DFT results

formula; space group; system; method; remark; result
S2 Se2 Te1 Zn5(100) surface; Imm2; 4.0 Å thin film; HSE03; -; E_vac − E_CBM 2.96 eV
potassium tetrafluoropalladate(II); I4/mmm; (001) surface plane, 6.4 Å thin film; revPBE; doubtful; electronic density of states near the Fermi level (within about 0.2 eV) 0.255 states/eV per atom
N2 Sc1 Y1; C2/m; -; PBE; -; lowest ω_opt(Γ) (< 0 if imaginary) 85.09 cm⁻¹
C1 P4 Ti5; C2/m; neutral vacant P site (Va_{P}) (site 1 of 2), 30-atom supercell; PBEsol; -; electronic density of states near the Fermi level (within about 0.4 eV) 0.539 states/eV per atom
Hf1 O8 Ta2 Zr1; I-4; -; PBE; doubtful: it includes the strain energy of another functional's geometry; ΔEf -2.91 eV/atom
HfSnO4; P21/m; -; PBE0@PBE; -; theoretical energy band gap 5.11 eV
RuCuAl2; Cmme; -; PBEsol; -; "lattice parameter a 5.068 Å; unit-cell parameter b 8.138 Å; cell length c 5.117 Å; density 6.879 g/cm³; average distance from each atom to its closest neighbor 2.537 Å; shortest interatomic distance 2.534 Å"
Ge4 Si3 Sn1; Pmm2; neutral Sn on the Ge site (Sn_{Ge}) (next to 2 Si and 2 Sn), 32-atom supercell; PBEsol; -; "average outward displacement of the defect's nearest neighbors 0.128 Å; largest host-atom relaxation distance 0.134 Å"
rock-salt LuS; Fm-3m; (001) surface, 10.6 Å film; r2SCAN+D3(BJ)+SOC; -; electronic density of states near the Fermi level (within about 0.2 eV) 0.451 states/eV per atom
rhombohedral bismuth; -; -; PBE; doubtful; electronic density of states near the Fermi level (within about 0.2 eV) 0.078 states/eV per atom
Nb1 W2(100) surface; Fmmm; 8.0 Å thin film; r2SCAN; -; electronic density of states near the Fermi level (within about 0.2 eV) 0.937 states/eV per atom
tetragonal tungsten disilicide; I4/mmm; at a (001) biaxial strain of -0.5%; PBE; -; electronic density of states near the Fermi level (within about 0.4 eV) 0.132 states/eV per atom
Hf1 N5 Ti4; R-3m; O on the N site (O_{N}) (site 2 of 3), x_O = 20%; TPSS; -; electronic density of states near the Fermi level (within about 0.4 eV) 0.434 states/eV per atom
Au1 Br3 Rb1(010) surface; C2/m; 11.2 Å thin film; HSE06@PBE; -; IP 6.93 eV
Mo1 S1 Se1 Te2 W1; P3m1; -; PBEsol; doubtful: it includes the strain energy of another functional's geometry; alloy formation enthalpy from the P3m1 parent compounds WMoSeTe3 and WMoSeS3 44.78 meV per atom
Au1 K3 Si4; Pmmn; -; r2SCAN; -; "density 3.035 g/cm³; average distance from each atom to its closest neighbor 2.759 Å; lattice parameter a 6.690 Å; unit-cell parameter b 11.82 Å; cell length c 5.900 Å; average distance between Si and its 4 nearest neighbours 2.464 Å"